Nb3TaC2P2 (P3m1, no. 156) was studied in r2SCAN, where its formation enthalpy equals -0.91 eV per atom.
InAg2Ca (Fm-3m, no. 225) (pressure: 1.5 GPa) was studied in LDA, where its N(E) within ~0.2 eV of E_F equals 0.436 states/eV per atom and its average band velocity magnitude at E_F equals 8.132 10⁵ m/s.
Within r2SCAN, SnCuZr (P63mc, no. 186) is found to have a calculated VBM–CBM gap of 0.00 eV.
Within r2SCAN, In2Cu3 (P-3m1, no. 164) is found to have a formation enthalpy of -0.01 eV per atom.